Calculated properties

compound & space group & system & theory & remark & density of states N(E) averaged over approximately E$_F$ ± 0.2 eV [states/eV per atom] \\
\hline
ZrNi$_5$Al$_4$ & P4/mmm & (110) face, slab thickness = 4.1 Å & LDA & doubtful & 0.663 \\